First-principles data

ScPt3Ga3(10-11) slab [#148], t_film = 11.0 Å | r²SCAN | surface energy per unit area 1.36 J m⁻²
UAu2Al2(110) slab [#67], t_film = 4.3 Å | rVV10 (remark: not the ground state; doubtful: differences from other cells or methods may come from unequal k-meshes, smearings or other settings) | maximum spin magnetic moment on a single atom 2.463 μB